Computed values

- hexagonal molybdenum diboride (space group P6<sub>3</sub>/mmc), neutral molybdenum vacancy defect (Vac<sub>Mo</sub>), 48-atom cell, B-rich: DFT-PBEsol formation energy E<sub>f</sub> 2.13 eV
- orthorhombic cadmium selenide (space group Cmc2<sub>1</sub>), neutral selenium vacancy defect (Vac<sub>Se</sub>), under -0.8% of biaxial strain in the (11-20) plane, 32-atom cell, Cd-rich: DFT-PBE (remark: doubtful: it includes the strain energy of another functional's geometry) formation energy E<sub>f</sub> 0.70 eV
- orthorhombic Ir<sub>3</sub>Pt (space group Pmmn), (010)-oriented surface, 5.8 Å film: DFT-PBEsol surface energy σ 2.98 J m⁻²
- hexagonal close-packed ruthenium metal, (10-10)-oriented surface, 14.0 Å film: DFT-PBEsol surface energy σ 3.48 J m⁻²
- alpha-PbO2-type GeO2 (space group Pbcn), (100) surface, 8.8 Å film: HSE06@PBE electron affinity χ 6.47 eV
- trigonal ordered Mg<sub>0.5</sub>Cd<sub>0.5</sub>S<sub>0.5</sub>Se<sub>0.5</sub> (space group P3m1), (11-20)-oriented surface, 16.7 Å film: DFT-PBEsol surface energy σ 0.42 J m⁻²
- trigonal ordered AlAs<sub>0.5</sub>Sb<sub>0.5</sub> (space group P3m1), neutral arsenic vacancy defect (Vac<sub>As</sub>) (site 3 of 3), 48-atom cell: DFT-PBEsol average nearest-neighbor outward relaxation at the defect site -0.413 angstrom, max. displacement of host atoms 1.223 angstrom
- tetragonal InAl<sub>2</sub>P<sub>3</sub> (space group I-4m2), (100)-oriented surface, 5.9 Å film: DFT-PBEsol electron affinity χ 5.08 eV
- trigonal molybdenum phosphide (space group P3m1), neutral phosphorus self-interstitial (P<sub>i</sub>), 36-atom cell: DFT-PBEsol max. displacement of host atoms 0.323 angstrom
- rhombohedral CdSnPAs (space group R3m), (11-20)-oriented surface, 8.5 Å film: DFT-PBEsol surface energy σ 0.55 J m⁻²
- tetragonal AgFeAs (space group P4/nmm): DFT-PBE a-axis length 3.908 angstrom, lattice constant c 6.119 angstrom, ρ<sub>calc</sub> 8.479 g/cc, avg. NN distance r<sub>NN</sub> 2.450 angstrom, minimum interatomic distance 2.352 angstrom
- rock-salt hafnium mononitride, (001)-oriented surface, 13.6 Å film: RPBE (remark: doubtful: it includes the strain energy of another functional's geometry) surface energy σ 1.34 J m⁻²
- rhombohedral Sc<sub>2</sub>SeTe<sub>2</sub> (space group R3m), two-dimensional (2D) nanosheet, 2 layers: PBE+D3(BJ) calculated band gap E<sub>g</sub> 0.43 eV
- orthorhombic FeAlF<sub>5</sub> (space group Immm), (100)-oriented surface, 7.2 Å film: DFT-PBEsol max. atomic spin moment m<sub>s</sub> 3.567 μ_B
- hexagonal ordered AlSe<sub>0.5</sub>S<sub>0.5</sub> (space group P-6m2), neutral aluminum vacancy defect (Vac<sub>Al</sub>) (next to 1 Al and 3 S), 32-atom cell, from the pure elements: PBE+D3(BJ) formation energy E<sub>f</sub> 2.99 eV
- cubic cobalt antimony sulfide (space group P2<sub>1</sub>3): DFT-PBEsol formation energy from the elements -0.47 eV/atom
- orthorhombic TiTaAl<sub>6</sub> (space group Cmmm), vanadium substituting for tantalum, 1 in 4: DFT-PBE substitution energy E<sub>sub</sub> 0.21 eV
- rhombohedral Ta<sub>2</sub>CoNiSi<sub>2</sub> (space group R3m), neutral nickel-on-silicon antisite (Ni<sub>Si</sub>) (next to 3 Co and 1 Ni), 24-atom cell: DFT-PBEsol average DOS within approximately ±0.4 eV of the Fermi level 0.158 states/eV per atom
- Hf5TiC6 (space group C2/m): PET-MAD-S 1.6 (machine-learned potential) (remark: without LO-TO splitting) top zone-centre optical mode 695 cm-1
- pyrite-type NiS2 (space group Pa-3): DFT-PBEsol average DOS within approximately ±0.4 eV of the Fermi level 0.724 states/eV per atom
- trigonal SiH (space group P-3m1), two-dimensional (2D) nanosheet, 2 layers: DFT-r2SCAN electron affinity χ 2.91 eV
- tetragonal ordered In<sub>0.5</sub>Al<sub>0.5</sub>N (space group I-42d), (110)-oriented surface, 8.3 Å film: PBE+rVV10L (remark: doubtful: it includes the strain energy of another functional's geometry) surface energy σ 1.98 J m⁻²
- trigonal NbWSTe<sub>3</sub> (space group P3m1), neutral tungsten vacancy defect (Vac<sub>W</sub>), 24-atom cell, from the pure elements: PET-OMAD-S (machine-learned potential) (remark: doubtful: it includes the strain energy of another functional's geometry) formation energy E<sub>f</sub> 2.75 eV
- SiGe (space group C2/c), (010) surface, 11.8 Å film, hydrogen-capped: HSE06@PBE calculated E<sub>g</sub>^dir 1.556 eV
- trigonal ordered AlSe<sub>0.75</sub>S<sub>0.25</sub> (space group P3m1), zinc substituting for aluminum (Zn<sub>Al</sub>) (site 4 of 4), 1 in 16: MACE-MPA-0+D3(BJ) (machine-learned potential) substitution energy E<sub>sub</sub> 0.73 eV
- tetragonal HfSnSi<sub>2</sub>O<sub>8</sub> (space group I-4m2): DFT-PBEsol average ε<sub>∞</sub> 3.975, n<sub>∞</sub> (orientational average) 1.994, birefringence Δn (n<sub>e</sub> − n<sub>o</sub>) 0.036
- orthorhombic ordered In<sub>0.8</sub>Al<sub>0.2</sub>P (space group Imm2), (100)-oriented surface, 4.1 Å film: PBE+D3 (remark: doubtful: it includes the strain energy of another functional's geometry) surface energy σ 0.69 J m⁻²
- rhombohedral ScSbSe<sub>2</sub>Te (space group R3m): PBE+D3(BJ) calculated E<sub>g</sub>^dir 0.627 eV
- cubic ordered NaBr<sub>0.75</sub>Cl<sub>0.25</sub> (space group Pm-3m): DFT-PBEsol bulk elastic modulus 23 GPa
- A-type Y2O3 (space group P-3m1), (11-20) surface, 11.0 Å film: HSE06@PBE VBM depth below vacuum 5.54 eV
- hexagonal ordered Ge<sub>0.75</sub>Si<sub>0.25</sub> (space group P6<sub>3</sub>mc), aluminum substituting for germanium (Al<sub>Ge</sub>) (next to 1 Ge and 3 Si), under -1.6% of biaxial strain in the (0001) plane, 16.7% Al: PBE0 (remark: doubtful) total magnetization of the cell 0.009 μ_B, max. atomic spin moment m<sub>s</sub> 0.002 μ_B
- rhombohedral chromium trichloride (space group R-3), two-dimensional (2D) nanosheet, 2 layers: rev-vdW-DF2 reciprocal of the direction-averaged inverse hole effective mass 2.793 m_0, max. atomic spin moment m<sub>s</sub> 2.843 μ_B